First-principles data

[RPBE on r²SCAN geometries] V2AlC (vanadium aluminium carbide) [P63/mmc], sodium diffusion via vacancies, on Al's site, paired with a vacancy of Al (remark: not checked against measurements; activation energies built on it missed their lab check): migration barrier within the (001) plane = 0.74 eV, peak energy of the highest impurity–vacancy exchange step, measured from the most strongly bound impurity–vacancy pair = 0.42 eV
[HSE06 hybrid DFT] 4H-carborundum, complex formed by a boron-for-silicon substitution and a fluorine-for-carbon substitution, 4H polytype, charge +1, spin 1/2, on the hexagonal site of Si and the quasi-cubic site of C, about C1 symmetry, nucleus: F with 2 Si at 1.83 to 1.85 Å, part of the defect, 2.57 Å from the atom with the most spin (remark: this charge is never the stable one; in a test radical the isotropic part was over 25% off the all-electron value): ¹⁹F isotropic hyperfine interaction A_iso = 1452 MHz, anisotropic ¹⁹F hyperfine constant b (A∥ = a + 2b) = 51.1 MHz
[PBEsol ΔSCF on HSE06 geometries] amorphous HfO2 on amorphous InGaZnO4, O atom (bonded to 1 H at 0.97 Å, 1 Zn at 2.04 Å and 2 In at 2.12 to 2.32 Å; bonded to the added H; 5.4 Å into the amorphous InGaZnO4 from the interface) at interstitial H (charge +1; 5.8 Å into the amorphous InGaZnO4 from the interface) in a stack (remark: atoms' shifts narrowly missed their lab check; one small model of the interface): O 1s binding energy shift relative to the average inside the defect-free amorphous InGaZnO4 = 1.87 eV, initial-state part of ΔE_B(O 1s) w.r.t. the mean E_B of interior sites in amorphous InGaZnO4 with the defect absent = 1.22 eV, final-state contribution to the O 1s core-level shift relative to the mean line inside defect-free amorphous InGaZnO4 = 0.65 eV
[r²SCAN on HSE06 geometries] GaN (gallium mononitride), complex formed by a magnesium-for-gallium substitution and a manganese-for-gallium substitution, charge 0, spin 3/2, about Cs symmetry, nucleus: Mg with 4 N at 2.02 to 2.12 Å, part of the defect, 3.18 Å from the atom with the most spin: C_Q(²⁵Mg) = 6.91 MHz, net spin within the atom's Voronoi cell = 0.004 electrons
[r²SCAN+rVV10] monoclinic ZrO2(001) hydroxylated to 7.5 bridged OH groups/nm², Hf atom (in C8H26HfN4; bonded to 4 N, and to 2 O of the surface) of reacted Hf(NMe2)4 (turned into C8H26HfN4 (with H2 from the slab, on O)), coverage 0.93 per nm² (remark: other products may be lower): shortest Hf–N bond = 2.06 angstrom, longest Hf–N bond = 2.40 angstrom, shortest Hf(adsorbate)–O(surface) bond length = 2.02 angstrom, longest Hf–O(surf) bond length = 2.31 angstrom, height along the surface normal, measured from the adsorbate-free slab's topmost heavy atom = 1.7 angstrom
[HSE06 ΔSCF on r²SCAN geometries] non-crystalline In-Zn oxide of metal composition In:Zn = 2:1, O atom (neighbours Zn at 2.02 Å (which has 4 O), In at 2.10 Å (5 O), In at 2.14 Å (4 O), In at 2.19 Å (6 O)), defect-free, quenched sample 6 (remark: not checked against measurements; a learned potential made the glass): O 1s chemical shift in binding energy, referenced to the average of all O sites in the defect-free film = 0.49 eV
[ωB97M-V//ωB97X-D3(BJ)] gaseous AsMe(NEtMe), name: (ethylmethylamido)(methyl)arsenic (remark: not checked against measurements): AEA = 0.70 eV
[DD-r²SCAN] HfZrO4 (hafnium zirconate) [Pc], carbon-for-oxygen substitution, on the O site with 2 Hf + 2 Zr neighbours at a mean 2.19 Å, net spin 1 μB at charge +3 and 0 μB at charge +2 (remark: it has rearranged away from the named sites; the host also self-traps holes; such barriers missed their lab check, and real ones can be far lower): classical h⁺ capture barrier (CCD curve crossing, q_initial = +2) = 1.04 eV, Marcus hole-capture barrier, q = +2 = 1.05 eV
[PBE0-D3(BJ)//ωB97X-D3(BJ)] gas-phase protolysis MoHCp2(OH) + H2O → MoCp2(OH)2 + H2 (remark: the same calculation in ωB97M-V missed its lab check on transition metals' reaction enthalpies): reaction enthalpy ΔH_r (298 K) = 26.8 kJ mol⁻¹
[r²SCAN+rVV10 on rev-vdW-DF2 geometries] bare tetragonal SrTiO3(001), SrO-ended, ordered monolayer of the alcohol C4H10O (R-OH → RO* + H*, R = butyl, H* on a surface anion), 3.3 molecules per nm², 1 per cell (remark: this kind of calculation missed its lab check; such changes were mostly too negative): coating-induced vacuum level shift without band bending = 1.31 eV
[PBEsol on HSE06 geometries] hexagonal boron nitride, complex formed by an aluminum-for-boron substitution and a beryllium-for-boron substitution, at the measured lattice, charge +1, spin 1, about C1 symmetry, nucleus: N with 2 B at 1.42 Å and 1 Be at 1.55 Å, 2.54 Å from the atom with the most spin: isotropic ¹⁴N hfcc = 4.50 MHz, nitrogen-14 anisotropic hyperfine parameter (A∥ − a)/2 = 3.83 MHz, ¹⁴N NQCC = -1.94 MHz, net spin within the atom's Voronoi cell = 0.167 electrons
[binary-encounter-Bethe (BEB) theory on G0W0 levels//ωB97X-D3(BJ)] gaseous Al(CH2tBu)Cl2, name: dichloro(neopentyl)aluminium (remark: this method missed its lab check): maximum total ionisation cross section by electron impact = 23.9 Å²
[r2SCAN meta-GGA] amorphous In-Ga-Zn-O (In:Ga:Zn = 3:1:1), O atom (bonded to 2 In and 1 Zn; 2.40 Å from the defect) at an O vacancy holding one H (charge -1; as H on metal; the missing O was bonded to 2 In and 2 Zn; nearest metals Zn at 1.7 Å, In at 1.9 Å, Zn at 2.2 Å, In at 2.4 Å and Zn at 3.3 Å) (remark: not checked against measurements; a learned potential made the glass; it may ionize in a larger cell; metals trap two of the electrons, and in HSE06 such forms are almost never as stable as charge +1; without the cell's charged background, about 0.2 eV higher per unit of positive charge; with the core hole its sign may differ): initial-state ΔBE(O 1s) vs. the O mean in the defect-free film = -0.05 eV, initial-state chemical shift of the O 1s XPS binding energy from the same atom's defect-free value = 0.03 eV
[HISS] dangling bond on a germanium atom with two Ge and one O nearest neighbors, in the vicinity of the HfO2/Ge(001) interface, 0.4 Å into the Ge from interface 2, the lower (001) face of Ge against HfO2, total charge 0, reaction: Ge-H + H′2 → Ge-H′ + HH′ (remark: one path at one site in one model; an end point may not be fully relaxed; the climb out of an intermediate well exceeds this barrier; more than one step, with one saddle converged; not checked against measurements): energy of the transition state relative to the final state = 0.68 eV
[HSE06 on r²SCAN geometries] InGaZnO4 quenched into the amorphous state at 3 K ps⁻¹, Ga atom (with a share of the trapped electrons; neighbours O at 1.85, 1.90 and 1.90 Å; nearest metal Zn at 2.71 Å; 1.59 Å from the defect) at an O vacancy (charge 0; the missing O was bonded to 1 In, 1 Ga and 1 Zn; nearest metals Ga at 1.6 Å, Zn at 1.6 Å, In at 1.9 Å, Ga at 3.5 Å and Ga at 3.6 Å) (remark: such values missed their lab check; a learned potential made the glass): C_Q (e²qQ/h) of ⁷¹Ga = -9.2 MHz, quadrupole asymmetry parameter η = 0.52
[LAK on r²SCAN geometries] MgZnO2 (Pmc21) with H on 1.56% of the O sites (6.6×10²⁰ cm⁻³), ordered alloy, periodic array of neutral dopants, site beside 2 Mg and 2 Zn, at the undoped r2SCAN lattice, site symmetry m, no spin-orbit coupling (remark: the same calculation in HSE06 missed its lab check; another form is close in energy, and other methods may prefer it; the Fermi level is uncertain): height of the Fermi level above the valence band top = 3.576 eV, optical band gap widening = 0.727 eV
[DD-PBE0 on HSE06 geometries] wurtzite ZnO [P63mc], S on O's site next to a vacancy of Zn, charge -1, spin 1/2, about Cs symmetry, nucleus: Zn with 4 O at 1.90 to 2.03 Å, 4.14 Å from the atom with the most spin, mean of 2 alike (remark: this charge is never the stable one): zinc-67 nuclear quadrupole coupling constant (NQCC) = -15.1 MHz, net spin within the atom's Voronoi cell = 0.001 electrons
[DD-RSH-CAM] 2H-molybdenum(IV) selenide, interstitial manganese (remark: this charge state isn't settled): nearest-neighbour distance d_NN of Mn (neighbour: Se), charge +2 = 2.58 angstrom, nearest-neighbour distance d_NN of Mn (neighbour: Se), charge +1 = 2.60 angstrom, nearest-neighbour distance d_NN of Mn (neighbour: Se), charge 0 = 2.60 angstrom, nearest-neighbour distance d_NN of Mn (neighbour: Se), charge -1 = 2.59 angstrom
[r²SCAN+rVV10] Y,H-codoped monoclinic ZrO2 (P21/c) with Y on 6.25% of cation sites and H on 3.12% of anion sites, stress-free, one quasi-random Zr30Y2O62H2 cell: Born effective charge Z* of Y (average) = 3.86 e, Born effective charge Z* of Zr (average) = 5.26 e, Born effective charge Z* of O (average) = -2.64 e, Born effective charge Z* of H (average) = -0.91 e
[binary-encounter-Bethe (BEB) theory on G0W0 levels//ωB97X-D3(BJ)] gaseous WF2Cl2, name: dichlorodifluorotungsten (remark: not checked against measurements): ⟨σ_ion v⟩ for Maxwellian electrons at kT_e = 2 eV = 3e-16 m³/s, ⟨σ_ion v⟩ for Maxwellian electrons at kT_e = 3 eV = 2.4e-15 m³/s, ⟨σ_ion v⟩ for Maxwellian electrons at kT_e = 5 eV = 1.6e-14 m³/s, ⟨σ_ion v⟩ for Maxwellian electrons at kT_e = 10 eV = 8.8e-14 m³/s
[LAK ΔSCF on r²SCAN geometries] non-crystalline In-Ga oxide of metal composition In:Ga = 1:1, O atom (neighbours Ga at 1.92 Å (which has 5 O), Ga at 2.05 Å (4 O), In at 2.19 Å (6 O), In at 2.21 Å (4 O); 2.43 Å from the defect) at an O vacancy holding one H (charge +1; as H on metal; the missing O was bonded to 1 In and 2 Ga; nearest metals Ga at 1.6 Å, In at 2.1 Å, Ga at 2.1 Å, In at 3.5 Å and Ga at 3.7 Å) (remark: not checked against measurements; a learned potential made the glass; without the cell's charged background, about 0.2 eV higher per unit of positive charge): O 1s chemical shift in binding energy, referenced to the average of all O sites in the defect-free film = 0.41 eV
[LAK on r²SCAN geometries] amorphous In-Ga-Zn oxide (In:Ga:Zn = 2:1:2), O atom (bonded to 3 In and 1 Zn; 2.82 Å from the defect) at an O vacancy holding two H (charge +2; as one H on metal and a hydroxyl; the missing O was bonded to 3 In and 1 Zn; nearest metals Zn at 1.9 Å, In at 2.1 Å, In at 2.2 Å, Ga at 3.7 Å and In at 3.8 Å) (remark: such values missed their lab check; a learned potential made the glass): NQCC C_Q for ¹⁷O = -3.12 MHz
[optB88-vdW//rev-vdW-DF2] reaction SiH3N(CH3)2* → N(CH3)2* + SiH3* on the Co/Si termination of CoSi(100) precovered by CO at 3.4 per nm², 1.17 nm² cell (remark: the same calculation in rev-vdW-DF2 missed its lab check on clean surfaces' barriers; only an estimate, as no saddle converged; the clean surface's value is doubtful): difference in gas-referenced transition-state energy between the covered and clean surfaces (covered − clean) = 0.01 eV
[r2SCAN meta-GGA] non-crystalline Ga-Zn oxide of metal composition Ga:Zn = 1:1, O atom (bonded to 1 Ga and 2 Zn; 2.82 Å from the defect) at interstitial H (charge -1; as H on metal; nearest metals Zn at 1.6 Å, Zn at 2.2 Å, Zn at 2.4 Å, Zn at 2.8 Å and Ga at 2.8 Å) (remark: not checked against measurements; a learned potential made the glass; usually not the lowest form at this charge; includes a lasting rearrangement of the glass; without the cell's charged background, about 0.2 eV higher per unit of positive charge; with the core hole its sign may differ): initial-state ΔBE(O 1s) vs. the O mean in the defect-free film = 0.05 eV, initial-state chemical shift of the O 1s XPS binding energy from the same atom's defect-free value = 0.06 eV